First-principles data

Sc3Hf4Zr4 (P-1) by r2SCAN => near-Fermi-level density of states (DOS, window half-width ≈ 0.4 eV) 1.302 states/eV per atom
ordered TaWS0.5Se3.5 (Pm), scandium on the tungsten site (next to 2 S and 4 Se), 1 in 8 by rVV10 => near-Fermi-level density of states (DOS, window half-width ≈ 0.4 eV) 0.482 states/eV per atom
NiAs-type IrSn, bismuth on the iridium site, 16.7% Bi by HISS => near-Fermi-level density of states (DOS, window half-width ≈ 0.4 eV) 0.339 states/eV per atom
ScCu3Ga2 (P6_3/mmc), titanium on the scandium site, 1 in 6 by r2SCAN+rVV10 => near-Fermi-level density of states (DOS, window half-width ≈ 0.4 eV) 0.357 states/eV per atom
D019 MoCo3 (P6_3/mmc) by PBEsol => near-Fermi-level density of states (DOS, window half-width ≈ 0.4 eV) 0.907 states/eV per atom, spin polarization ratio near the Fermi energy -1.31 %, maximum spin magnetic moment on a single atom 0.321 μB
Au4InSn5 (C2/m), silver on the gold site (next to 2 In and 4 Sn), 1 in 20 by r2SCAN => near-Fermi-level density of states (DOS, window half-width ≈ 0.4 eV) 0.368 states/eV per atom
Sr4Ag (Pm-3m) by PBEsol => near-Fermi-level density of states (DOS, window half-width ≈ 0.4 eV) 1.004 states/eV per atom
AuCu4Ag2In2 (C2/m) by GAM => near-Fermi-level density of states (DOS, window half-width ≈ 0.4 eV) 0.283 states/eV per atom
C15 NbCr2 (Fd-3m), lead on the niobium site, 1 in 8 by PBEsol => near-Fermi-level density of states (DOS, window half-width ≈ 0.4 eV) 0.995 states/eV per atom
LaFe2Ga9 (P6/mmm), neutral iron vacancy defect, 24-atom cell by HSE06 => near-Fermi-level density of states (DOS, window half-width ≈ 0.4 eV) 0.267 states/eV per atom
NiSi (nickel monosilicide) (Pmmn), bismuth on the silicon site, 1 in 16 by AM05 => near-Fermi-level density of states (DOS, window half-width ≈ 0.4 eV) 0.358 states/eV per atom
Ba2Rh3PdSb4 (C222), As substituting for Sb (site 2 of 3), 1 in 12 by r2SCAN+D3(BJ)-ATM => near-Fermi-level density of states (DOS, window half-width ≈ 0.4 eV) 0.604 states/eV per atom
NbWMo14 (P4/mmm) by rev-vdW-DF2 => near-Fermi-level density of states (DOS, window half-width ≈ 0.4 eV) 0.615 states/eV per atom
β-molybdenum digermanide by r2SCAN-L => near-Fermi-level density of states (DOS, window half-width ≈ 0.4 eV) 0.231 states/eV per atom
Sc3CuZn3Si2 (P31m) by optB88-vdW => near-Fermi-level density of states (DOS, window half-width ≈ 0.4 eV) 0.331 states/eV per atom
CrAl7 (Fm-3m) by PBEsol => near-Fermi-level density of states (DOS, window half-width ≈ 0.4 eV) 0.515 states/eV per atom, spin polarization ratio near the Fermi energy -2.60 %, maximum spin magnetic moment on a single atom 2.750 μB
HfPtGa6 (R-3m), neutral interstitial hafnium, 32-atom cell by PBEsol => near-Fermi-level density of states (DOS, window half-width ≈ 0.4 eV) 0.346 states/eV per atom
Ca6Au5Cu (Cmmm) by WC => near-Fermi-level density of states (DOS, window half-width ≈ 0.4 eV) 0.636 states/eV per atom
δ-Pd2Al3 by r2SCAN => near-Fermi-level density of states (DOS, window half-width ≈ 0.4 eV) 0.225 states/eV per atom
FeCoHfSi2 (I-4m2), gallium on the cobalt site, 1 in 5 by optPBE-vdW => near-Fermi-level density of states (DOS, window half-width ≈ 0.4 eV) 0.600 states/eV per atom
ordered TaW0.5Mo0.5N2 (P2/m), bismuth on the tantalum site (site 2 of 2), 1 in 8 by PBEsol => near-Fermi-level density of states (DOS, window half-width ≈ 0.4 eV) 0.396 states/eV per atom
ordered W0.75Mo0.25Ge0.5Si1.5 (C2/m) by HSE06 => near-Fermi-level density of states (DOS, window half-width ≈ 0.4 eV) 0.077 states/eV per atom
YCu3Al2 (P6/mmm), neutral interstitial yttrium, 54-atom cell by BLYP => near-Fermi-level density of states (DOS, window half-width ≈ 0.4 eV) 0.490 states/eV per atom
SrSc2In3 (P4/mmm), neutral scandium antisite on the strontium site, 24-atom cell by HSE06 => near-Fermi-level density of states (DOS, window half-width ≈ 0.4 eV) 0.531 states/eV per atom